Calculations on a shorted capacitor of wurtzite Al0.67Sc0.33N (0001) between Pt(111) electrodes (8 cation planes thick, ordered alloy with zigzag chains of the rarer cation, fcc Pt strained to fit the film, abrupt single-domain model, with Sc in place of all the outermost cations at its top interface, polarized toward the top interface, at the interface that the polarization points toward) with r²SCAN+rVV10 (remark: not checked against measurements) yield an interface distance d from the film's terminal cations to the electrode's first atomic layer of 2.55 angstrom, a buckling of the interfacial electrode plane of 0.03 angstrom, an areal charge density σ of the nearer electrode half from Bader analysis of -4.92 e/nm², an average net charge on the film's outermost nitrogen atoms from Bader analysis of -1.85 e and a furthest extent of the film's nitrogen beyond its last cation layer towards the electrode of -0.72 angstrom.
With r²SCAN+rVV10, we obtain for a short-circuited Pt(111)/wurtzite AlN(0001)/Pt(111) capacitor (8 cation planes thick, fcc Pt strained to fit the film, abrupt single-domain model, with 1/3 N added for each outermost cation at its top interface, polarized toward the top interface, at the interface that the polarization points away from) (remark: not checked against measurements; an electrode reconstructed) an interface distance d from the film's terminal cations to the electrode's first atomic layer of 2.64 angstrom, a buckling of the interfacial electrode plane of 0.40 angstrom, an areal charge density σ of the nearer electrode half from Bader analysis of 1.17 e/nm², an average net charge on the film's outermost nitrogen atoms from Bader analysis of -1.95 e and a furthest extent of the film's nitrogen beyond its last cation layer towards the electrode of 0.51 angstrom.